At the RPBE level, Th2Y5Ce2NaN10 (space group P3m1) (compare: mixture) shows an E_g (RPBE) of 0.00 eV.
At the RPBE level, NiPd3Be4 (space group P4/mmm) (compare: mixture) shows an E_g (RPBE) of 0.00 eV.